First-principles data

rigid-ion Morse (force field) gives anticotunnite Li2O (uniaxial strain ε = -0.5% along [010]) an elastic strain energy of 0.070 meV/atom and a uniaxial tensile stress (negative in compression) of -0.587 GPa.
HSE06 predicts that CaAg2InS4 [I-42m] has a calculated band gap of 0.0 eV.
Stillinger-Weber (force field) gives Zn5Se3Te2 [Imm2] an arithmetic mean of the Voigt and Reuss shear moduli of 32.53 GPa, an aggregate Young's modulus Y (VRH) of 85.17 GPa, a Poisson's ratio (Voigt–Reuss–Hill average) of 0.309, a longitudinal acoustic velocity (polycrystalline average) of 4.661 km/s, a polycrystalline transverse sound velocity of 2.450 km/s and a ΘD (elastic) of 278.6 K.
PBEsol predicts that V4InAlC2 [P-6m2] has an electron-phonon resistivity at 300 K of 21 μΩ-cm.
r2SCAN predicts that BeZn3Se4 [Pm] ((010)-plane biaxial strain: +2.4%) has an elastic strain energy of 10.07 meV/atom and an average in-plane stress (tensile positive) of 3.100 GPa.
r2SCAN gives TaPt2 [Cmcm] (-1.5% uniaxial strain along [100]) an electronic density of states near the Fermi level (within about 0.2 eV) of 0.357 states/eV per atom, an elastic strain energy of 4.318 meV/atom and a uniaxial tensile stress (negative in compression) of -5.888 GPa.
vdW-DF gives Cu2MgSiO4 [C2/m] (remark: doubtful) a hole eff. mass (directional harmonic avg.) of 2.447 m_e.
r2SCAN gives BaPd2 [P6/mmm] a ΘD (elastic) of 192.4 K.
r2SCAN predicts that TaNb2Mo2Rh [I4mm] (under 8 GPa) has a cell parameter a of 4.504 Å, a c-axis lattice parameter of 18.84 Å, a mass density of 11.49 g/cm3, an average nearest-neighbor distance of 2.722 Å, a distance from niobium to the closest atom in its first coordination shell of 2.701 Å and a longest Nb bond length in the first coordination shell of 3.199 Å.
r2SCAN predicts that K2CdHgSb2 [P-6m2] (remark: without LO-TO splitting) has a highest optical phonon frequency at Γ of 165 cm-1.
PBEsol predicts that Mg2HgZn3Te6 [P3m1] has a ΘD (elastic) of 184.4 K.
DSH predicts that HgZnSeS [Cc] (+1.2% uniaxial strain along [010]) has a calculated Eg^dir of 1.473 eV.